Mg2Cd3AgCu2 (space group C222) was studied in r²SCAN, where its average distance between Cd and its 12 nearest neighbours equals 2.908 Å.

Sc3CuZn2CdSi2 (space group Amm2) was studied in r²SCAN, where its average distance between Cd and its 12 nearest neighbours equals 2.910 Å.

Within r²SCAN, ordered Pt4Zn0.5Cd2.5Al (space group Amm2) is found to have an average distance between Cd and its 12 nearest neighbours of 2.849 Å.

MgCd2Y3PtCu2 (space group Amm2) was studied in r²SCAN, where its average distance between Cd and its 12 nearest neighbours equals 3.113 Å.